Calculated properties

| Crystal | Functional | Remark | Result |
|---|---|---|---|
| Zr adatom on a freestanding 2H-MoS2 monolayer | rev-vdW-DF2 | the same atoms are lower as another defect; not checked against measurements | E_f^0 referenced to hcp zirconium 2.93 eV |
| Nb_S in free-standing monolayer 2H-WS2 | rev-vdW-DF2 | not checked against measurements | E_f(q = 0) relative to bcc Nb and α-S 4.68 eV |